Simulation summary

Task: estimate the r2SCAN+D3(BJ) result for a freestanding sheet of ordered MoSe1.25S0.75 (Cm) (2-layer slab) (remark: doubtful).
Answer: electron affinity 4.01 eV